r2SCAN meta-GGA gives Sc6PdGa3 [P21/m] a mean Bader charge (Sc) of 1.31 e, a mean Bader charge (Pd) of -2.35 e and a mean Bader charge (Ga) of -1.84 e.
r2SCAN meta-GGA predicts that AlIn$_{2}$Ag$_{6}$ [C2/c] has a mean Bader charge (Ag) of -0.31 e, a mean Bader charge (In) of 0.37 e and a mean Bader charge (Al) of 1.12 e.
r2SCAN meta-GGA gives Ti5Ru6Ga [Immm] a mean Bader charge (Ti) of 1.46 e, a mean Bader charge (Ru) of -1.26 e and a mean Bader charge (Ga) of 0.27 e.
r2SCAN meta-GGA predicts that CuGdOTe [P4/nmm] has a mean Bader charge (Gd) of 2.04 e, a mean Bader charge (Cu) of 0.24 e, a mean Bader charge (O) of -1.37 e and a mean Bader charge (Te) of -0.90 e.